Calculated properties

| formula | case | theory | remark | Fermi level, counted upwards from the conduction band minimum, at which the ion takes two electrons and parts into a neutral O vacancy and a distant ion (charge +1) [eV] |
|---|---|---|---|---|
| amorphous InGaZnO₄ (quenching rate = 3 K/ps) with one O atom replaced by F | at an O site originally bonded to Ga at 1.85 Å, Zn at 1.96 Å, In at 2.16 Å, In at 2.38 Å | DFT-HSE06 | a learned potential made the glass; not checked against measurements; one site in one model | 0.27 |